With optB88-vdW//rev-vdW-DF2, we obtain for the step NH3* + O* → NH2* + OH* on Rh(111) with a preadsorbed O coverage of 11.9 nm⁻² (surface cell area 1.01 nm²) (remark: not checked against measurements) an energy change of the surface reaction, each species adsorbed on its own of 0.93 eV.
With DFT-PBEsol, we obtain for (Si, C)-codoped zb-Al0.67Sc0.33N (Si on 4.17% of cation sites, C on 4.17% of anion sites) (cell and ions relaxed to zero stress, single Al30Sc16Si2C2N46 SQS cell) (remark: not checked against measurements) a unit-cell parameter a of 4.532 Å.
With HSE06 on r2SCAN geometries, we obtain for an O atom (bonded to 3 In and 1 Zn; 3.38 Å from the defect) at an O vacancy with one H 2.6 Å away (charge -1; as H on metal; the missing O was bonded to 2 In and 2 Zn; the metals nearest to the vacant site are In at 1.6 Å, In at 1.9 Å, Zn at 2.6 Å, Zn at 2.7 Å and Zn at 2.9 Å) in amorphous In-Ga-Zn oxide (In:Ga:Zn = 5:1:6) (remark: such values missed their lab check; a learned potential made the glass; it may ionize in a larger cell; metals trap two of the electrons, and in HSE06 such forms are almost never as stable as charge +1) a ¹⁷O QCC (C_Q) of -1.95 MHz.
Calculations on Zr-site Si in amorphous Ru50Zr50 (averaged over sites) with PBEsol on r2SCAN geometries (remark: the same calculation in r2SCAN missed its lab check; a learned potential made the glass; only 1 site gave a value; sites were chosen for an easy hop of the host's atom) yield a difference in vacancy-mediated diffusion activation energy from Zr self-diffusion, taken as barrier difference less vacancy binding energy of -0.13 eV.
Calculations on single-layer In2Te3 with an α-In2Se3-type structure (lowest form kept from a search in a 1×1 cell, on the polar form's lattice, space group P3m1) with r2SCAN+rVV10 (remark: not checked against measurements; only roughly relaxed, and may have returned to the polar or another known form) yield an energy relative to the polar form of 0.00 meV per 5-atom cell, a magnitude of the vacuum-level difference across it of 1.00 V and an out-of-plane distance Δz between the two surface atomic planes of 7.35 Å.
Calculations on one Se atom on free-standing graphene with a six-atom hole (one ring) whose 6 rim atoms are replaced by O (at the transition state for passing through) with RPBE-D3(0) on r2SCAN+rVV10 geometries yield a total spin moment M_s of 2 μ_B.
With rev-vdW-DF2, we obtain for splitting of chemisorbed CH2CHCCH into adsorbed CH2CHCC and a hydrogen adatom on Al-terminated Ni2Al3(10-11) a length of the breaking C-H bond in the transition state of 1.95 Å, a magnitude of the TS imaginary frequency with the slab atoms held fixed of 638 1/cm, a total net Bader charge of the adsorbed species in the TS geometry of -3.36 e and a zero-point energy correction to the forward activation energy of -0.16 eV.
Calculations on a C atom (bonded to 3 C and Ru; one of 2 alike) of intact adsorbed (2,4-dimethylpentadienyl)(ethylcyclopentadienyl)ruthenium on bare Mo(110) (coverage 0.89 per nm²) with RPBE ΔSCF on r2SCAN+rVV10 geometries (remark: its lab check passed, but had no case like this; partly dissociated, with a bond stretched by over 18%) yield a BE(C 1s) relative to the Fermi edge with single-line experimental calibration of 284.83 eV.
With DFT-r2SCAN, we obtain for antimony diffusion via vacancies in tantalum monocarbide (TaC) (Fm-3m) (substitutional on the Ta site, paired with a Ta vacancy, chemical potentials limited by the elemental phases or spontaneous vacancy formation, competing compounds neglected) (remark: this method missed its lab check; diffusion in real samples may be far faster) a diffusion activation energy at the equilibrium vacancy concentration under Ta-rich conditions of 7.67 eV and a diffusion activation energy at the equilibrium vacancy concentration under C-rich conditions of 7.04 eV.
Calculations on the gas-phase dissociative electron attachment e⁻ + MgCp(OSiMe3) → MgCp⁻ + OSiMe3 with ωB97M-V//ωB97X-D3(BJ) (remark: not checked against measurements) yield an E_th (thermochemical, 0 K) of 4.01 eV.
With rev-vdW-DF2, we obtain for a 5-atom Al cluster on hydroxylated monoclinic HfO2(-111), with 2.3 terminal OH and 2.3 bridging OH per nm² (unreacted with the surface) (remark: the same calculation in r2SCAN+rVV10 missed its lab check) a relative energy of the upright or heaped isomer with respect to the flat-lying isomer of -0.84 eV.
With DFT-r2SCAN, we obtain for an O atom (bonded to 3 Ga; 3.15 Å from the defect) at interstitial H (charge +1; as a hydroxyl; nearest metals Ga at 2.4 Å, In at 2.6 Å, Ga at 2.7 Å, Ga at 2.9 Å and Ga at 3.0 Å) in amorphous In-Ga oxide (In:Ga = 1:5) (remark: not checked against measurements; a learned potential made the glass; without the cell's charged background, about 0.2 eV higher per unit of positive charge; with the core hole its sign may differ) an initial-state O 1s core-level binding energy shift relative to the O average in the defect-free film of 0.41 eV and an initial-state contribution to the O 1s binding energy shift, referenced to the same atom with no defect present of 0.00 eV.